Simulation summary

lanthanum niobate (22-1) (C2/c) on sodium lutetium sulfide (0001) (R-3m)
functional: r2SCAN+rVV10
ideal work of separation (W_sep): 0.459 J m⁻²
shortest interatomic distance across the interface: 2.20 Å
interface dipole (ID): 1.10 eV

Lu3BC3 (Cmcm, #63)
functional: r2SCAN+rVV10
bulk elastic modulus: 135 GPa